Calculated properties

Ba₃N (space group P3̄1m, #162), Va_Ba (q = 0) center, 24-atom cell
functional: r2SCAN
D(E) averaged from about 0.4 eV below to about 0.4 eV above EF: 0.729 states/eV per atom

Hf3Zr3CN5 (space group Cm), neutral Hf vacancy (site 1 of 3), 36-atom cell
functional: MS2
D(E) averaged from about 0.4 eV below to about 0.4 eV above EF: 0.276 states/eV per atom